Computed values

According to DFT-r2SCAN, an In atom (bonded to 6 O; 3.90 Å from the defect) at interstitial H (charge -1; as H on metal; nearest metals In at 1.9 Å, In at 2.0 Å, In at 2.8 Å, In at 3.3 Å and In at 3.6 Å) in In2O3 in the amorphous phase (remark: not checked against measurements; a learned potential made the glass; usually not the lowest form at this charge; without the cell's charged background, about 0.2 eV higher per unit of positive charge; with the core hole its sign may differ) has an initial-state In 1s core-level shift (CLS) from the mean In binding energy in the defect-free film of -0.06 eV and an initial-state ΔBE(In 1s) vs. the same atom without the defect of -0.09 eV. At the DFT-r2SCAN level, an In atom (bonded to 5 O; 3.58 Å from the defect) at an O vacancy (charge 0; the missing O was bonded to 2 Ga; nearest metals Ga at 1.6 Å, Ga at 1.7 Å, Ga at 2.6 Å, In at 3.3 Å and In at 3.5 Å) in amorphous In-Ga mixed oxide with a molar In-to-Ga ratio of 1:2 (remark: not checked against measurements; a learned potential made the glass; with the core hole its sign may differ) shows an initial-state In 1s core-level shift (CLS) from the mean In binding energy in the defect-free film of 0.61 eV and an initial-state ΔBE(In 1s) vs. the same atom without the defect of -0.03 eV. At the DFT-r2SCAN level, an In atom (neighbours O at 2.05, 2.11, 2.16, 2.16 and 2.36 Å; nearest metal Ga at 3.03 Å) in a-InGaZnO4 model prepared by cooling at 3 K/ps (melt-quench model no. 6, without defects) (remark: not checked against measurements; a learned potential made the glass) shows an initial-state In 1s core-level shift (CLS) from the mean In binding energy in the defect-free film of 0.34 eV. According to DFT-r2SCAN, an In atom (bonded to 6 O; 3.12 Å from the defect) at an O vacancy with one H 6.0 Å away (charge -1; as H on metal; the missing O was bonded to 1 In and 2 Ga; the metals nearest to the vacant site are In at 2.0 Å, Zn at 2.3 Å, Ga at 2.5 Å, Ga at 3.0 Å and In at 3.1 Å) in amorphous In-Ga-Zn oxide (In:Ga:Zn = 2:3:1) (remark: not checked against measurements; a learned potential made the glass; it may ionize in a larger cell; metals trap two of the electrons, and in HSE06 such forms are almost never as stable as charge +1; without the cell's charged background, about 0.2 eV higher per unit of positive charge; with the core hole its sign may differ) has an initial-state In 1s core-level shift (CLS) from the mean In binding energy in the defect-free film of 0.05 eV and an initial-state ΔBE(In 1s) vs. the same atom without the defect of -0.10 eV. According to DFT-r2SCAN, an In atom (bonded to 5 O; 3.44 Å from the defect) at interstitial H (charge +1; as a hydroxyl; nearest metals In at 2.4 Å, Zn at 2.6 Å, In at 2.6 Å, In at 2.9 Å and Ga at 3.0 Å) in non-crystalline In–Ga–Zn oxide with [In]:[Ga]:[Zn] = 3:1:1 (remark: not checked against measurements; a learned potential made the glass; without the cell's charged background, about 0.2 eV higher per unit of positive charge; with the core hole its sign may differ) has an initial-state In 1s core-level shift (CLS) from the mean In binding energy in the defect-free film of 0.29 eV and an initial-state ΔBE(In 1s) vs. the same atom without the defect of -0.03 eV. According to DFT-r2SCAN, an In atom (bonded to 5 O; 3.75 Å from the defect) at an O vacancy (charge 0; the missing O was bonded to 2 In and 1 Zn; nearest metals Zn at 1.7 Å, In at 2.1 Å, In at 2.5 Å, Zn at 2.7 Å and In at 3.0 Å) in amorphous In-Zn mixed oxide with a molar In-to-Zn ratio of 5:1 (remark: not checked against measurements; a learned potential made the glass; it may ionize in a larger cell; with the core hole its sign may differ) has an initial-state In 1s core-level shift (CLS) from the mean In binding energy in the defect-free film of 0.19 eV and an initial-state ΔBE(In 1s) vs. the same atom without the defect of -0.17 eV. At the DFT-r2SCAN level, an In atom (with a share of the trapped electrons; neighbours O at 2.10, 2.17, 2.27 and 2.37 Å; nearest metal In at 2.97 Å; 1.59 Å from the defect) at an O vacancy with one H 4.1 Å away (charge -1; as H on metal; the missing O was bonded to 1 In and 2 Ga; the metals nearest to the vacant site are In at 1.6 Å, In at 1.6 Å, In at 2.9 Å, In at 3.2 Å and Ga at 3.5 Å) in amorphous In-Ga mixed oxide with a molar In-to-Ga ratio of 2:1 (remark: not checked against measurements; a learned potential made the glass; metals trap two of the electrons, and in HSE06 such forms are almost never as stable as charge +1; without the cell's charged background, about 0.2 eV higher per unit of positive charge; with the core hole its sign may differ) shows an initial-state In 1s core-level shift (CLS) from the mean In binding energy in the defect-free film of 0.25 eV and an initial-state ΔBE(In 1s) vs. the same atom without the defect of -0.19 eV. At the DFT-r2SCAN level, an In atom (bonded to 5 O and 1 H; to 6 O without the defect; 2.12 Å from the defect) at an O vacancy holding one H (charge +1; as H on metal; the missing O was bonded to 4 In; nearest metals In at 2.2 Å, In at 2.3 Å, In at 2.3 Å, In at 2.4 Å and In at 3.6 Å) in amorphous In-Ga mixed oxide with a molar In-to-Ga ratio of 3:1 (remark: not checked against measurements; a learned potential made the glass; without the cell's charged background, about 0.2 eV higher per unit of positive charge; with the core hole its sign may differ) shows an initial-state In 1s core-level shift (CLS) from the mean In binding energy in the defect-free film of 0.66 eV and an initial-state ΔBE(In 1s) vs. the same atom without the defect of 0.27 eV.